crystal  symmetry  system  method  remark  result
NbSiO4  I41/a  -  r²SCAN  -  calculated band gap 1.55 eV
PrFe4B4  P42/n  -  r²SCAN  -  E_f -0.28 eV atom⁻¹
Bi2WO6  C2/m  -  r²SCAN  -  calculated band gap 2.39 eV
C4 Ti2 V3  C2/m  -  r²SCAN  -  ρ_calc 5.33 g cm⁻³; E_compound − E_competing phases 43 meV/atom; cohesion energy 6.73 eV atom⁻¹; DOS at EF 0.42 per eV per atom
AgGaSeS  Cc  -  HSE06+D3  -  E_f -0.58 eV atom⁻¹
ErPdP  Pnma  -  r²SCAN  -  E_f -1.40 eV atom⁻¹
CaAl2S4  Imma  -  r²SCAN  -  volume 20.4 A^3/atom
In1 Sb1 Se1  Pnma  -  r2SCAN+rVV10  -  ρ_calc 5.57 g cm⁻³; E_compound − E_competing phases 14 meV/atom; cohesion energy 3.14 eV atom⁻¹
(12-32)-oriented Al12 Mg1 O24 Se2 Sr7 surface  R3m  -  r²SCAN  -  surface energy per unit area 1.32 J/m^2
Ba1 Cl6 Rb2  P-1  -  r2SCAN+rVV10  -  net magnetization 0.00 Bohr magnetons per atom
GaSiO3  P-31m  -  r²SCAN  -  net magnetization 0.00 Bohr magnetons per atom
(01-12)-oriented C3 N2 Ti8 surface  R-3m  -  r²SCAN  on the Ti2C side of (01−12), next to Ti  r²SCAN co-adsorption energy of adjacent H2O fragments -3.52 eV
HfSn2  P6222  (11-21) surface  r²SCAN  -  NH3 adsorption energy ΔE_ads in the molecular state from r2SCAN -1.37 eV
Pb2 Pd1  I4/mcm  -  r²SCAN  -  bulk modulus K 74 GPa
Rh2FeSn  I4/mmm  -  r²SCAN  -  E_f -0.38 eV atom⁻¹
Sn5Se7  C2/m  (101) surface  PBEsol  -  surface energy per unit area 0.21 J/m^2